Calculated properties

Task: estimate the DFT (PBEsol) result for andalusite (Al2SiO5) (+4.5% strain along [001], no Poisson relaxation).
Answer: mean NN distance 1.724 Å, shortest O nearest-neighbour distance 1.639 Å and longest O–neighbour distance in the first coordination sphere 1.868 Å

Q: What does r2SCAN meta-GGA give for Al6MoO12 [No. 148] (applied [11-20]–[1-100] shear of +1.12%)?
A: The mean NN distance is 1.863 Å, the shortest O nearest-neighbour distance is 1.833 Å and the longest O–neighbour distance in the first coordination sphere is 2.026 Å.